According to r2SCAN-D4/SMD//B3LYP-D4, the aqueous cleavage of the Si-N bond of Si(NHSiH3)(NH2)2-NHSiH3 (a cluster model of silicon nitride) by F⁻ (3 further explicit waters, etchant at 1 mol/L, associative path) (remark: this method missed its lab check) has a ΔGRC relative to isolated reactants (T = 25 °C) of 18.2 kJ mol⁻¹, a free energy of the Si–F bond-forming transition state TS1 relative to the isolated reactants at 25 °C of 49.6 kJ mol⁻¹, a G_rel of the 1st intermediate (adduct, T = 25 °C, referenced to separated reactants) of 33.4 kJ mol⁻¹, a relative free energy at 25 °C of the adduct formed as the second intermediate, with the sum of the isolated reactants set to zero of 60.5 kJ mol⁻¹, a ΔG(separated reactants → Si-N cleavage TS3) at 25 °C of 73.1 kJ mol⁻¹ and a Gibbs free energy of the product complex relative to the separated reactants at 25 °C of 7.2 kJ mol⁻¹.

At the DLPNO-CCSD(T)/CBS//B3LYP-D4 plus ωB97M-V/SMD solvation level, the aqueous cleavage of the Si-Si bond of SiH2-SiH2 in the ring SiH2(SiH2)4 (a cluster model of amorphous silicon) by F⁻ (3 further explicit waters, etchant at 1 mol/L, associative path) (remark: this method missed its lab check) shows a ΔGRC relative to isolated reactants (T = 25 °C) of 21.5 kJ mol⁻¹, a free energy of the Si–F bond-forming transition state TS1 relative to the isolated reactants at 25 °C of 63.8 kJ mol⁻¹, a G_rel of the 1st intermediate (adduct, T = 25 °C, referenced to separated reactants) of 55.5 kJ mol⁻¹, a ΔG(IM2) relative to isolated reactants (bond cleaved, new group on central atom, T = 25 °C) of 81.8 kJ mol⁻¹, a free-energy change for forming the third intermediate (cleaved bond, new group at the reaction centre) from the separated reactants at 25 °C of 81.4 kJ mol⁻¹ and a ΔG_TS4 relative to the sum of the isolated reactants (H transfer, T = 25 °C) of 95.4 kJ mol⁻¹.